Simulation summary

PET-OMat-S (machine-learned potential) gives tetragonal Nb2Co3Al [#123] a volume of 13 A^3/atom. r2SCAN meta-GGA predicts that La4NbZrO10 [Amm2] has a R(589 nm) of 9.630 %, an index of refraction n for 589 nm light of 1.879, an extinction coefficient k at 589 nm of 0.167, an index of refraction n for 193 nm light of 2.357 and an extinction coefficient k at 193 nm of 1.035. rev-vdW-DF2 gives hexagonal W3VS8 [#187] a volume of 18 A^3/atom. PET-OMat-S (machine-learned potential) gives monoclinic Sc3Pd4Zn2 [#12] (remark: without LO-TO splitting) a highest phonon wavenumber at q = 0 (without LO–TO splitting) of 233 cm-1. r2SCAN+D3(BJ) predicts that monoclinic WTa2S2Se4 [#8] has a volume of 21 A^3/atom. MACE-MPA-0 (machine-learned potential) gives La2Ni2Ag [Cmmm] a volume of 22 A^3/atom. r2SCAN meta-GGA gives tetragonal Eu2STe [#123] (+3% strain applied along the [100] axis) a calculated band gap of 0.0 eV. rMS-RPBEl predicts that monoclinic PbHg3Te4 [#8] (remark: doubtful: it includes the strain energy of another functional's geometry) has an E_form of -0.2 eV atom⁻¹. r2SCAN meta-GGA predicts that monoclinic CsRbK2Pt2Te4 [#5] (under biaxial strain of -1% in the (010) plane) has a strain energy E_s of 1.518 meV/atom and an average in-plane stress (tensile positive) of -0.701 GPa. SevenNet-0 (machine-learned potential) predicts that rhombohedral Sc4PdPt2Ga [#166] (-1.5% strain applied along the [0001] axis) has a volume of 18 A^3/atom. DFT (PBEsol) gives tetragonal KHgPS4 [#82] a volume of 29 A^3/atom. PET-OMAD-S (machine-learned potential) predicts that hexagonal Pd3InSn2 [#191] (ordered P6/mmm structure with 30% unlike-atom pairs) has a volume of 20 A^3/atom. SevenNet-0 (machine-learned potential) predicts that tetragonal SrHgIn3 [#107] has a volume of 29 A^3/atom. r2SCAN meta-GGA gives Cu2HgSiSeTe3 [Cm] a volume of 27 A^3/atom. r2SCAN meta-GGA predicts that tetragonal Cr7Ga [#139] (remark: doubtful) has an electronic DOS in a window of about ±0.2 eV centered on the Fermi energy of 0.064 states/eV per atom, a spin polarisation near the Fermi level of -62.16 %, a Hill shear modulus of 118.5 GPa, a Young's modulus (Voigt–Reuss–Hill average) of 264.2 GPa, an elastic stiffness coefficient c11 of 274.4 GPa and an elastic stiffness coefficient c12 of 30.28 GPa. r2SCAN+rVV10 predicts that monoclinic HfRe2S3Se2Te [#8] has an electron effective mass m* of 1.21 mₑ.